DFT results

Si [Fd-3m], interstitial sulfur atom at a 90° Shockley partial dislocation, Burgers vector 1/6⟨112⟩, line along ⟨110⟩, glide plane (111), core structure: glide set, with the double-period reconstruction, one defect per 15.4 Å of line
functional: dielectric-dependent r2SCAN hybrid on r2SCAN geometries
remark: the same calculation in r2SCAN missed its lab check
E_b to the dislocation (q = 0, E_b > 0 attractive): 1.94 eV